DFT results

gaseous SiCl(OH)⁻ (doublet, anion of: chloro(hydroxo)silicon) was studied in ωB97X-D3(BJ), where its zero-point energy correction equals 0.381 eV. Within HSE06 on r2SCAN geometries, a Ga atom (bonded to 4 O; 2.55 Å from the defect) at interstitial H (charge -1; as a hydroxyl; nearest metals Zn at 2.5 Å, Ga at 2.6 Å, Zn at 2.6 Å, Zn at 2.6 Å and Zn at 2.6 Å) in gallium zinc oxide (amorphous, 1 Ga per 1 Zn) (remark: such values missed their lab check; a learned potential made the glass; it may ionize in a larger cell; metals trap two of the electrons, and in HSE06 such forms are almost never as stable as charge +1; includes a lasting rearrangement of the glass) is found to have a gallium-71 quadrupolar coupling C_Q of -16.2 MHz. Within harmonic transition-state theory on optB88-vdW//rev-vdW-DF2, the bond-breaking step that turns adsorbed AlH(CH3)2 into adsorbed Al(CH3)2 plus hydrogen adatom on Al/Rh-terminated RhAl(110) (remark: the same calculation in rev-vdW-DF2 missed its lab check on barriers; a bond is so stretched that an adsorbate may be little more than its pieces) is found to have a log10 of the forward rate constant in s⁻¹ at 200 °C of 11.2, a log10 of the forward rate constant in s⁻¹ at 300 °C of 11.4 and a log10 of the forward rate constant in s⁻¹ at 400 °C of 11.7. Interstitial Mg in cristobalite-like GeSe2 (I-42d, #122) was studied in hybrid DFT (HSE06) (remark: a lower state may be missing; the host's gap may be too narrow; this method missed its lab check), where its E(+2/0) - E_VBM equals 1.49 eV and its E_CBM - E(+2/0) equals 0.99 eV. A Zn atom (bonded to 4 O; 2.67 Å from the defect) at interstitial H (charge -1; as H on metal; nearest metals In at 2.0 Å, In at 2.1 Å, Zn at 2.4 Å, Zn at 2.6 Å and Zn at 2.7 Å) in indium zinc oxide (amorphous, 1 In per 3 Zn) was studied in DFT (r2SCAN) (remark: such values missed their lab check; a learned potential made the glass; usually not the lowest form at this charge), where its QCC C_Q for Zn-67 equals 22.7 MHz and its asymmetry parameter η of the electric field gradient tensor equals 0.80. The reaction Mo(CO)6 → Mo(CO)5* + CO on Cl/Si(100)-(2×1) at one Cl per dimer atom (A = 1.18 nm² per cell) was studied in r2SCAN+rVV10, where its dTS(Mo–Cl) of the bond formed in the reaction equals 3.23 Å, its dTS(Mo–C) of the bond cleaved in the reaction equals 3.30 Å, its lower limit on the imaginary-mode wavenumber at the TS equals 59 1/cm and its zero-point energy difference between the transition state and the separated reactants equals -0.04 eV. an isolated system of one neutral nitrogen atom and one neutral tellurium atom (different orbitals for different spins, lowest state found) was studied in scalar-relativistic LDA (remark: unlike r2SCAN's), where its number of excess majority-spin electrons at a distance of 0.4 Å equals 1 and its number of excess majority-spin electrons at a distance of 1 Å equals 1. the gas-phase DEA channel Ga(OAc)2 + e⁻ → Ga(OAc)⁻ + OAc was studied in PBE0-D3(BJ)//ωB97X-D3(BJ) (remark: not checked against measurements), where its thermochemical threshold at 0 K equals 2.12 eV. Within transition-state theory on r2SCAN+rVV10, the reaction Si-O + H2O → Si-OH + H-O of one molecule with one Si-O bond in Hf2Si2O5N2 with an amorphous structure (site selected as typical, Si–O distance 1.59 Å, first shell of 3 O and 1 N for the attacked Si and 2 Si for the leaving O, Si–O–Si = 171°) (remark: not checked against measurements; a learned potential made the glass; other bonds change too; may be several orders of magnitude too high; the search is unsure in glasses with a metal; the highest of 2 saddles; rough, as the saddle's unstable mode wasn't resolved; the attacked bond doesn't fully break; a higher saddle may lie on the way; no tunnelling or back reaction) is found to have a log10 of the reaction rate per bond in s⁻¹ at 25 °C, in equilibrium with the gas at 1 bar of -34.4. Ag on free-standing pristine 1L h-BN under +2% biaxial strain (tensile) was studied in HSE06+rVV10 on r2SCAN+rVV10 geometries (remark: not checked against measurements), where its permeation barrier across the sheet, referenced to the landing site equals 8.95 eV. A Si atom (bonded to O and 3 C) of intact adsorbed SiMe3(OMe) on clean NiAl(110) (θ = 1.08 nm⁻²) was studied in RPBE ΔSCF on r2SCAN+rVV10 geometries (remark: not checked against measurements; the hole is probably overscreened in this small cell), where its core-level Si 2p3/2 binding-energy shift (relative to Si bonded to O and 3 C in gaseous SiMe3(OMe), after adding the adsorbate-free surface's work function) equals 0.13 eV. a perovskite CaTiO3 supercell of 8 formula units with 1 Ti replaced by Al and another 1 by Nb (lowest-energy configuration in the search, zero-stress geometry, symmetry P-1) was studied in DFT-PBEsol (remark: not checked against measurements), where its frequency of the lowest optical mode at Γ in the 40-atom cell without LO-TO splitting equals 51 1/cm and its highest optical phonon frequency at q = 0 (40-atom cell, no non-analytical correction) equals 822 1/cm. Within PBEsol + Boltzmann transport with a constant relaxation time, tetragonal KCu2Se2 (I4/mmm, #139) (after r2SCAN structural relaxation) (remark: the same calculation in r2SCAN missed its lab check on Hall coefficients for a constant mean free path; so anisotropic that a polycrystal's value can lie far from the mean) is found to have an ordinary Hall coefficient R0 at 295 K in a weak field parallel to a (negative for electron-like carriers) of 8.70 ×10⁻¹⁰ m³/C, a low-field ordinary RH (295 K, H ∥ c) of 2.41 ×10⁻¹⁰ m³/C and a low-field ordinary Hall constant at 295 K, averaged over field directions (positive if hole-like) of 6.61 ×10⁻¹⁰ m³/C. Within r2SCAN+rVV10, a polar tetragonal (P4mm) BaTiO3(001) slab between the (001) faces of two short-circuited platinum electrodes (17 cation planes thick, ending in BaO, at -2% biaxial strain, fcc Pt strained to fit the film, abrupt single-domain model, planes counted from the interface that the polarization points away from) (remark: not checked against measurements) is found to have a DOS(EF) of cation plane 1 of 0.015 per eV per cation, a DOS(EF) of cation plane 2 of 0.016 per eV per cation, a DOS(EF) of cation plane 3 of 0.00022 per eV per cation, a DOS(EF) of cation plane 4 of 0.0010 per eV per cation, a DOS(EF) of cation plane 5 of 8.7e-06 per eV per cation and a DOS(EF) of cation plane 6 of 6.6e-05 per eV per cation. Butanoic acid adsorbed on a-HfO2 (6.7 OH/nm²) (A = 1.19 nm² per cell) was studied in HSE06-D3(BJ)//r2SCAN+rVV10 (remark: not checked against measurements; one patch of a glass that a learned potential made), where its adsorption energy for molecular (undissociated) adsorption, negative if favorable equals -1.60 eV. Within HSE06 (relaxed in HSE06), hydrogen interstitial (H_i) in amorphous In-Ga oxide with In:Ga = 1:1 (remark: a learned potential made the glass; not checked against measurements; the RPA puts such levels lower in energy) is found to have a site-to-site spread (1σ) in the (+1/-1) defect level with only the hydride included in charge state -1 of 0.15 eV. the fourth transition state in the aqueous cleavage of the Si-Si bond of SiH(NH2)2-SiH3 (a cluster model of silicon-rich nitride) by HF2⁻ (3 further explicit waters, etchant at 1 mol/L, associative path; at this point: H transfer) was studied in B3LYP-D4/C-PCM, where its length of the Si–Si bond to the leaving group equals 4.573 Å and its imaginary frequency (absolute value) equals 1392 1/cm. aluminum replacing one titanium atom 1.0 Å below the silicon-terminated (021) face of C49-TiSi2 (axes a < c < b, Al relaxes off the site) was studied in r2SCAN+rVV10 on rescaled rev-vdW-DF2 geometries (remark: the same calculation in rev-vdW-DF2 missed its lab check on pure metals; the real surface would probably be partly covered by its own adatoms), where its E_f(Al_Ti) with respect to solid Al and Ti equals 2.36 eV. Within DFT (r2SCAN), an In atom (with a share of the trapped electrons; neighbours O at 2.19, 2.20, 2.27, 2.40 and 2.57 Å; nearest metal In at 2.99 Å; 1.76 Å from the defect) at an O vacancy (charge 0; the missing O was bonded to 4 In; nearest metals In at 1.8 Å, In at 2.0 Å, In at 2.8 Å, In at 2.8 Å and In at 3.7 Å) in indium zinc oxide (amorphous, 5 In per 1 Zn) (remark: not checked against measurements; a learned potential made the glass; the structure isn't a minimum in HSE06; it may ionize in a larger cell; includes a lasting rearrangement of the glass; with the core hole its sign may differ) is found to have an initial-state ΔBE(In 1s) vs. the In mean in the defect-free film of 0.51 eV and an initial-state In 1s core-level shift (CLS) from the same atom's binding energy in the pristine structure of 0.15 eV. Within harmonic transition-state theory on r2SCAN+rVV10//rev-vdW-DF2, the reaction Cu(Cp)* → Cu* + (Cp)* on Al-terminated θ-CuAl2(001) (remark: the same calculation in rev-vdW-DF2 missed its lab check on barriers; the surface itself rearranges; the saddle has no imaginary mode on a rigid slab) is found to have a log10 of the site-normalized backward rate constant in s⁻¹ at unit coverages, 300 °C of 9.7. D022 VNi3 was studied in DFT (r2SCAN) (remark: not checked against measurements), where its open Fermi surface sheets as a percentage of total Fermi surface area equals 90 %, its fraction of the total Fermi surface area in closed hole pockets equals 8 % and its fraction of the total Fermi surface area in closed electron pockets equals 2 %. Mo-site Re in free-standing 2H-MoSe2 single layer was studied in hybrid DFT (HSE06) (remark: a hybrid suits the metal reservoir poorly; a lower bound, as the guest's own compounds aren't counted; not checked against measurements), where its E_form (neutral, Mo-rich, hcp Re reservoir) equals 1.76 eV and its E_form (neutral, Se-rich, hcp Re reservoir) equals -0.55 eV. Within r2SCAN + Boltzmann transport with a constant mean free path, orthorhombic TaNi2Te2 (Pnma, #62) (crystal structure from r2SCAN, cell edges b, a, c in order of increasing length) (remark: not checked against measurements; without dispersion, so weakly bound layers or chains may lie too far apart) is found to have a transverse ordinary magnetoresistance Δρ/ρ0 (three-axis mean, B × mean free path = 100 T·nm) of 1.1 %, a transverse ordinary magnetoresistance Δρ/ρ0 (three-axis mean, B × mean free path = 1000 T·nm) of 48 %, a longitudinal orbital magnetoresistance Δρ/ρ at Bℓ = 100 T nm, averaged over three axes of 0.72 % and a longitudinal orbital magnetoresistance Δρ/ρ at Bℓ = 1000 T nm, averaged over three axes of 14 %. tetragonal TaTe4 (P4/mcc, #124) (after r2SCAN structural relaxation) was studied in HSE06 + Boltzmann transport with a constant mean free path (remark: the same calculation in r2SCAN missed its lab check; without dispersion, so weakly bound layers or chains may lie too far apart; so anisotropic that a polycrystal's value can lie far from the mean), where its ordinary Hall coefficient R0 at 295 K in a weak field parallel to a (negative for electron-like carriers) equals -7.45 ×10⁻¹⁰ m³/C, its low-field ordinary RH (295 K, H ∥ c) equals -26.7 ×10⁻¹⁰ m³/C and its low-field ordinary Hall constant at 295 K, averaged over field directions (positive if hole-like) equals -13.9 ×10⁻¹⁰ m³/C.